First-principles data

transition-state theory on RPBE with r²SCAN+rVV10's prefactor gives a single Mo adatom on Ta(110) with Pt in a quarter of its top layer (remark: not checked against measurements; the added element's arrangement is assumed; the prefactor is assumed, and may be tenfold off) a kex per path, adatom ↔ surface atom (T = 25 °C) of 9.6e-07 s⁻¹, a kex per path, adatom ↔ surface atom (T = 100 °C) of 0.0059 s⁻¹, a kex per path, adatom ↔ surface atom (T = 250 °C) of 130 s⁻¹ and a kex per path, adatom ↔ surface atom (T = 400 °C) of 31000 s⁻¹.